[r2SCAN ΔSCF on r2SCAN+rVV10 geometries] bare monoclinic HfO2(001), surface Hf atom (bonded to 6 O, and to F of the adsorbate; 1.0 Å below the adsorbate-free surface's top heavy atom; one of 2 alike) beside intact adsorbed MoF6, coverage 0.95 per nm² (remark: its lab check passed, but had no case like this; the surface is metastable, as it has a lower form; partly dissociated, with a bond stretched by over 18%; at best metastable, as a reacted form is lower; a bond of the surface opens; less sure for a transition metal in a compound): core-level Hf 4f7/2 binding-energy shift (relative to the substrate's own line) = -0.01 eV, initial-state part of the Hf 4f7/2 shift (relative to the substrate's own line) = -0.17 eV, final-state (screening) part of the Hf 4f7/2 shift (relative to the substrate's own line) = 0.16 eV